Calculated properties

dielectric-dependent r2SCAN hybrid on r2SCAN geometries run on SiC (space group F-43m), F on C's site at the Si core of the Lomer edge dislocation, Burgers vector 1/2⟨110⟩, line along ⟨110⟩, glide plane (001), core structure: 5/7 ring, one defect per 12.3 Å of line (remark: the same calculation in r2SCAN missed its lab check in Si; the crystal between the cell's cores is strongly sheared) finished: binding energy to the dislocation (positive if they attract, Fermi level at mid-gap, charge +1 at the core and +2 in the bulk) = 3.41 eV